Calculated properties

| formula | symmetry | method | density of states within about 0.4 eV of the Fermi level [states/eV per atom] |
|---|---|---|---|
| tetragonal RuCoSn₈ | No. 120 | vdW-DF-cx | 0.462 |